DFT results

At the r2SCAN meta-GGA level, Ta2SnO6 [No. 12] ((001)-plane biaxial strain: -1.6%) shows a hole mass (harmonic mean over directions) of 1.646 m_e, an energy relative to the unstrained cell of 5.609 meV/atom and a mean in-plane stress, positive in tension of -3.663 GPa.
At the MVS level, 2H-YCuO2 (remark: doubtful) shows a mean electron effective mass of 0.76 m_e.